Simulation summary

Calculations on an isolated pair of neutral Ca atoms (lowest electronic state found, the interaction energy over the bare nuclei's repulsion) with scalar-relativistic r2SCAN (remark: not checked against measurements) yield a screening function (0.5 Å apart) of 0.0766, a screening function (0.6 Å apart) of 0.0557, a screening function (0.7 Å apart) of 0.0408, a screening function (0.8 Å apart) of 0.0288, a screening function (0.9 Å apart) of 0.0207 and a screening function (1 Å apart) of 0.0157.